Computed values

LiCaAu in Pnma, no. 62 by r2SCAN => net magnetic moment 0.00 μB/atom
ordered NaGe0.5Si0.5 in C2/c, no. 15 by r2SCAN => net magnetic moment 0.00 μB/atom
Ca2LaMg in P4/mmm, no. 123 by r2SCAN => net magnetic moment 0.12 μB/atom
LiCuS in F-43m by HSEsol => net magnetic moment 0.00 μB/atom
LuIr3Be2 in P6/mmm, no. 191 by PBE => net magnetic moment 0.00 μB/atom
Nb2InC (niobium indium carbide) in P-3m1, no. 164 by r2SCAN => net magnetic moment 0.00 μB/atom
Fe7As in I4/mmm by r2SCAN => net magnetic moment 2.35 μB/atom
TaWB in P4/mbm, no. 127 by r2SCAN => net magnetic moment 0.00 μB/atom